Computed values

Task: estimate the PBE+D3(BJ) result for a nanosheet of trigonal VSe2 in P-3m1 (1 layer) (remark: not the ground state).
Answer: density of states within about 0.2 eV of the Fermi level 0.545 states/eV per atom, spin polarisation near the Fermi level -15.19 % and largest spin moment on one atom 0.522 μB